Computed values

Formula	Space group	System	Functional	Remark	Result
wurtzite Al0.67Sc0.33N with B on 2.08% of the cation sites	-	stress-free, one quasi-random Al31Sc16BN48 cell	DFT (PBEsol)	the same calculation in r2SCAN+rVV10 missed its lab check	thickness-mode electromechanical coupling coefficient kt² 25.1 %
aqueous complex formation ([Mg(H2O)6]^2+ + C2H6O7P2^2- = [Mg(C2H6O7P2)(H2O)4] + 2 H2O)	-	ligand, in any protonation state: 1-hydroxyethane-1,1-diphosphonate	PBE0-D3(BJ)/SMD//B3LYP-D4 with no outer waters	the same calculation in ωB97M-V/SMD missed its lab check; the method's mean absolute error on like measurements is 8.8 log units	log10 of the association constant at 25 °C 13.4
amorphous In-Ga-Zn oxide (In:Ga:Zn = 1:1:2)	-	O atom (neighbours In at 2.13 Å (which has 5 O), In at 2.21 Å (5 O), In at 2.23 Å (6 O), In at 2.27 Å (6 O); 2.52 Å from the defect) at interstitial H (charge -1; as H on metal; nearest metals Zn at 1.5 Å, In at 2.0 Å, In at 3.3 Å, Zn at 3.6 Å and In at 3.7 Å)	LAK on r²SCAN geometries	such values missed their lab check; a learned potential made the glass; usually not the lowest form at this charge; includes a lasting rearrangement of the glass	nuclear quadrupole coupling constant C_Q of ¹⁷O -3.16 MHz; quadrupolar asymmetry parameter ηQ 0.47
an isolated pair of neutral Ga and Pt atoms	-	lowest electronic state found, relative to the separate atoms	scalar-relativistic MP2	not checked against measurements	pair potential V(r) at r = 0.9 Å 298.3 eV
Au	#225	r2SCAN structure	PBEsol + Boltzmann transport with a constant mean free path	not checked against measurements	orbital MR (B ⊥ I, Bλ = 100 T nm, three-axis average) 0.042 %; orbital MR (B ⊥ I, Bλ = 1000 T nm, three-axis average) 2.7 %; longitudinal orbital MR ratio [ρ(B) − ρ(0)]/ρ(0) at Bℓ = 100 T nm, three-axis mean 0.084 %; longitudinal orbital MR ratio [ρ(B) − ρ(0)]/ρ(0) at Bℓ = 1000 T nm, three-axis mean 5.4 %
wurtzite AlN	#186	H(i)-H(i) complex, charge -1, spin 1/2, about C3v symmetry, nucleus: N with 4 Al at 1.88 to 1.90 Å, 2.36 Å from the atom with the most spin, mean of 3 alike	HSE06 hybrid DFT	this charge is never the stable one	Np↑ − Np↓ in the atom's PAW sphere 0.031 electrons
Be-doped GaN (P63mc, 2.08% of Ga sites substituted, 9.2×10²⁰ cm⁻³)	-	periodic array of neutral dopants, at the undoped r2SCAN lattice, no spin-orbit coupling	HSE06 on r²SCAN geometries	not checked against measurements	distance of EF below the VB edge (undoped host, equal number of holes, jellium countercharge) 0.148 eV
NiSi(101) surface	#62	outer planes as cut: Ni/Ni/Si/Si at depths of 0.0/0.1/0.2/0.8 Å, axes: 5.2 × 3.4 × 5.6 Å	rev-vdW-DF2	not checked against measurements	surface formation energy 2.07 J m⁻²
reaction Rh(acac)* → Rh(CH3C(O)CC(CH3)O)* + H* on Al/Rh-terminated RhAl(110)	-	acac: acetylacetonate	optB88-vdW//rev-vdW-DF2	this method puts whole depositions too far uphill	ΔEr (each adsorbed species calculated separately) 0.12 eV
neutral Ga atom interacting with a neutral Re atom in vacuum	-	lowest electronic state found, spin-unrestricted	scalar-relativistic CCSD(T)	unlike r2SCAN's	number of unpaired electrons (nα − nβ) at r = 1.2 Å 0.00
a-In2O3	-	10 non-hydroxyl O atoms (those within 4 Å of the defect) at interstitial H (charge +1; as a hydroxyl; nearest metals In at 2.5 Å, In at 2.6 Å, In at 2.7 Å, In at 2.8 Å and In at 3.0 Å)	r2SCAN meta-GGA	not checked against measurements; a learned potential made the glass; without the cell's charged background, about 0.2 eV higher per unit of positive charge	average O 1s XPS binding-energy shift (initial-state approximation, referenced to the same atoms without the defect) -0.04 eV
oxygen vacancy (V_O) in amorphous gallium zinc oxide with Ga:Zn = 5:1	-	mean over samples, Fermi level at the conduction band minimum, against ½O2	HSE06 (relaxed in HSE06)	a learned potential made the glass; not checked against measurements	formation energy of the most stable site plus percolation barrier for migration, charge +2 5.17 eV
4H-SiC	P63mc	B on C's site next to interstitial O, 4H polytype, charge +2, spin 1/2, on the quasi-cubic site of C, about Cs symmetry, nucleus: B with 1 O at 1.32 Å and 2 Si at 1.96 Å, part of the defect and with the most spin	HSE06 hybrid DFT	in a test radical the isotropic part was over 25% off the all-electron value	A(¹¹B) principal value (smallest in magnitude) 33.7 MHz; ¹¹B principal hyperfine component A2 (intermediate in magnitude) -47.2 MHz; largest-magnitude principal value of the ¹¹B hyperfine tensor -47.7 MHz; core-polarization correction to the ¹¹B Fermi-contact hyperfine coupling -35.0 MHz
NaCl-type GaN with Sc substituting 16.7% of the cations	-	stress-free, one quasi-random Ga40Sc8N48 cell	DFT (PBEsol)	the same calculation in r2SCAN+rVV10 missed its lab check	energy relative to the wurtzite phase 571.5 meV per formula unit
the reaction CCHCCO* → CCHC* + CO* on Ru(10-11)	-	-	harmonic transition-state theory on rev-vdW-DF2	this method missed its lab check on barriers	decadic logarithm of the forward rate coefficient in s⁻¹ at 200 °C 9.4; decadic logarithm of the forward rate coefficient in s⁻¹ at 300 °C 10.1; decadic logarithm of the forward rate coefficient in s⁻¹ at 400 °C 10.5; lg(k_rev/s⁻¹) at 300 °C, site-normalised, unit coverages 2.2
the aqueous cleavage of the Sn-O bond of Sn(OH)3-OIn(OH)2(H2O) (a cluster model of an oxide of In, Ga, Zn or Sn, such as IGZO or ITO) by OH⁻	-	3 further explicit waters, etchant at 1 mol/L, hydrolysis	LC-ωPBE-D3(BJ)/SMD//B3LYP-D4	this method missed its lab check; the change with temperature is unreliable; the metal has fewer neighbors than in many solids, so may react far more easily than its film; the metal may hold too few waters; ωB97M-V's barriers on metals are below measured ones; forms with a further bridge, which can be much lower, were left out	log10 k (Eyring, per bond, k in s⁻¹, 80 °C, 1 M etchant) 7.0
IrCp(CO)2 adsorbed on Ir(111)	-	-	optB88-vdW//rev-vdW-DF2	the same calculation in rev-vdW-DF2 missed its lab check on binding energies	G_ads (harmonic), 10 Pa, 200 °C -1.98 eV; G_ads (harmonic), 10 Pa, 300 °C -1.66 eV; G_ads (harmonic), 10 Pa, 400 °C -1.36 eV
amorphous In-Ga-O with In:Ga = 2:1	-	O atom (neighbours Ga at 1.84 Å (which has 4 O), In at 2.13 Å (5 O), In at 2.23 Å (5 O); 2.42 Å from the defect) at interstitial H (charge -1; as H on metal; nearest metals In at 1.9 Å, In at 2.0 Å, In at 2.4 Å, Ga at 2.7 Å and Ga at 3.2 Å)	LAK on r²SCAN geometries	such values missed their lab check; a learned potential made the glass; usually not the lowest form at this charge	nuclear quadrupole coupling constant C_Q of ¹⁷O 4.59 MHz; quadrupolar asymmetry parameter ηQ 0.51
antiphase boundary on (0 0 1) with displacement vector 1/2[1 -1 0] in L12 Al3Lu	-	-	LAK + Landauer transport	the same calculation in r2SCAN missed its lab check on pure metals' clean boundaries	area-specific resistance 1.83 fΩ m²; electron reflection coefficient R (mean) 51.2 %; areal Landauer conductance 0.2796 ×10¹⁵ S/m²
the aqueous reaction H2O2 + SnH3(SiH3) → H2O + SnH3(OSiH3)	-	undissociated molecules at 1 mol/L in pure water, no explicit solvent	r²SCAN-D4/SMD//B3LYP-D4	checked against only a few measurements	G(products) − G(reactants) at 25 °C -412.9 kJ mol⁻¹
Al(C2H5)2* + RuF5* -> Al(C2H5)2F* + RuF4* on Al-terminated RuAl (100)	-	-	RPBE//rev-vdW-DF2	this method puts whole depositions too far uphill	ΔEr (each adsorbed species calculated separately) -2.44 eV
e + NiO2 → O + NiO+ + 2e (dissociative ionization, gas phase)	-	-	ωB97M-V//ωB97X-D3(BJ)	not checked against measurements; a ground state's spin is unsure	thermodynamic threshold energy at 0 K 12.08 eV
gaseous W(CO)(N2)	-	name: carbonyl(dinitrogen)tungsten	ωB97X-D3(BJ)	a ground state's spin is unsure	tungsten–carbon distance 2.007 angstrom; r(W-N) (center to ligand) 2.116 angstrom; C–W–N interatomic angle 180 degrees
H-decorated O vacancy near the interface of amorphous SiO2 on amorphous InGaZnO4	-	2.2 Å into the amorphous InGaZnO4 from interface 1	HISS	one site in one model; a metastable level in HSE06; the passivant doesn't stay bonded at the defect; includes a wider rearrangement of the stack; its depth differs with its charge; the same calculation in HSE06 missed its lab check	ε(+2/+1) − E_VBM, a-InGaZnO4 2.09 eV